Calculated properties

Compound	Space group	Method	C11 [GPa]	C12 [GPa]	C13 [GPa]	C33 [GPa]	C44 [GPa]	C66 [GPa]
Sr2CuO4	#139	r2SCAN	226	63.7	70.1	231	57.2	64.6